DFT results

## NBT (R3), v_Na^0, 40-atom cell
DFT (PBEsol) results
maximum local spin moment: 0.146 μB

## TiVRhGa (F-43m)
DFT (r2SCAN) results
maximum local spin moment: 2.423 μB

## Rb2NiCl5(100) surface (I4mm), 14.1 Å film
DFT (PBEsol) results
maximum local spin moment: 0.656 μB

## NiRhF6 (R-3)
OFR2 results
maximum local spin moment: 1.732 μB

## bandylite (H4CuBO4Cl)
DFT (PBEsol) results
maximum local spin moment: 0.672 μB

## TmSeO3Cl(010) surface (Pnma), 10.3 Å film
DFT (PBEsol) results
maximum local spin moment: 1.808 μB

## indium monoantimonide (P3m1), Te_In, 1 in 18
hybrid DFT (HSE06) results
maximum local spin moment: 0.162 μB

## Cd4MnS4Se(100) surface (I-4), 4.6 Å film
hybrid DFT (HSE06) results
maximum local spin moment: 4.413 μB

## SrV3O8(100) surface (C2/m), 4.3 Å film
hybrid DFT (HSE06) results
remark: doubtful: differences from other cells or methods may come from unequal k-meshes, smearings or other settings
maximum local spin moment: 0.734 μB

## K2FeGeTe4 (I-42m)
DFT (PBEsol) results
maximum local spin moment: 3.240 μB

## VMoTaO6 (P-421m), (100) surface, 7.1 Å film
DFT (PBEsol) results
remark: doubtful: differences from other cells or methods may come from unequal k-meshes, smearings or other settings
maximum local spin moment: 0.479 μB

## CuGeO3 (P21/c), (010) surface, 13.5 Å film
hybrid DFT (HSE06) results
remark: doubtful: two programs disagree under PBEsol
maximum local spin moment: 0.764 μB

## monoclinic indium orthovanadate (C2/m), Ge_O (site 4 of 5), 1 in 16
hybrid DFT (HSE06) results
remark: doubtful: two programs disagree under PBEsol
maximum local spin moment: 0.777 μB

## SrRuOsO6 (P312)
PBEsol+SOC results
maximum local spin moment: 0.002 μB

## CsVMo2O8(10-10) surface (P-3m1), 9.8 Å film
hybrid DFT (HSE06) results
maximum local spin moment: 0.766 μB

## LaVOSe2(010) surface (C2/m), 7.8 Å film
DFT (r2SCAN) results
remark: doubtful
maximum local spin moment: 2.185 μB

## TlCrVI6 (P312)
DFT (LDA) results
maximum local spin moment: 3.209 μB

## Au2FeCoF12 (P-1)
r2SCAN+rVV10 results
maximum local spin moment: 4.167 μB
energy relative to the composition-weighted average of AuCoF6 and AuFeF6 in their P-1 forms: 0.652 meV atom⁻¹

## cotunnite-type manganous fluoride(001) surface, 13.7 Å film
HSEsol results
remark: not the ground state
maximum local spin moment: 4.417 μB

## In2Al2AsSb3 (P3m1), v_Al^0 (next to 1 As and 3 Sb), 32-atom cell
DFT (r2SCAN) results
maximum local spin moment: 0.089 μB

## Rb2Li2ThO4 (C2/m), Ta_Th, 25% Ta
OFR2 results
maximum local spin moment: 0.270 μB

## InCdTiCl6 (P312)
hybrid DFT (HSE06) results
maximum local spin moment: 0.882 μB

## PdCoNiRhO6 (R3)
vdW-DF2 results
maximum local spin moment: 1.345 μB

## H2VSeO5 (P-1)
rVV10 results
maximum local spin moment: 0.724 μB